First-principles data

Cl on O's site in amorphous Ga-Zn oxide (Ga:Zn = 1:2), at an O site originally bonded to Ga at 1.86 Å, Ga at 1.88 Å, Zn at 1.96 Å; DD-PBE0 (remark: a learned potential made the glass; not checked against measurements; one site in one model; includes a lasting rearrangement of the glass); transition level below conduction band (+1/-1): 0.11 eV